DFT results

Task: estimate the DFT-r2SCAN result for monoclinic Ca4SnO5 (#11).
Answer: E_form -2.79 eV atom⁻¹

Task: estimate the r²SCAN+U+rVV10 result for hexagonal Cu3FeRh4O9 (#187).
Answer: E_form -0.98 eV atom⁻¹

Q: What does DFT-r2SCAN give for orthorhombic Cs5NiBi3 (#63) (non-spin-polarized)?
A: The E_form is -0.30 eV atom⁻¹.

Task: estimate the DFT-r2SCAN result for tetragonal LaCuO2 (#123).
Answer: E_form -2.28 eV atom⁻¹

Task: estimate the DFT-r2SCAN result for orthorhombic MnAl3Ge (#25).
Answer: E_form -0.09 eV atom⁻¹

Task: estimate the r²SCAN+rVV10 result for triclinic Lu2HgSiO6 (#2).
Answer: E_form -3.00 eV atom⁻¹

Task: estimate the DFT-r2SCAN result for orthorhombic Ti2VCN2 (#71).
Answer: E_form -1.45 eV atom⁻¹

Task: estimate the DFT-r2SCAN result for rhombohedral LiSc5P4S2 (#166).
Answer: E_form -1.79 eV atom⁻¹

Q: What does DFT-r2SCAN give for orthorhombic Cu3AlO6 (#51)?
A: The E_form is -1.23 eV atom⁻¹.

Q: What does DFT-r2SCAN give for hexagonal Ti2Mn2GaC3 (#194)?
A: The E_form is -0.58 eV atom⁻¹.

Task: estimate the DFT-r2SCAN result for HfOH2 (Pmmn).
Answer: E_form -1.65 eV atom⁻¹

Task: estimate the DFT-r2SCAN result for Ca2(BO3)F (Pnma).
Answer: E_form -3.38 eV atom⁻¹

Q: What does DFT-r2SCAN give for monoclinic Li3AlF6 (#12)?
A: The E_form is -3.43 eV atom⁻¹.
Measurements on Li3AlF6 (rhomb) find a formation enthalpy of -3376.5 kJ/mol (298 K).

Task: estimate the DFT-r2SCAN result for Ca4Zn2NiO2S5 (C2/m).
Answer: E_form -1.80 eV atom⁻¹

Task: estimate the DFT-r2SCAN result for orthorhombic Cr8B (#59).
Answer: E_form -0.09 eV atom⁻¹

Q: What does DFT-r2SCAN give for monoclinic Ga2Ge3N4 (#4)?
A: The E_form is -0.27 eV atom⁻¹.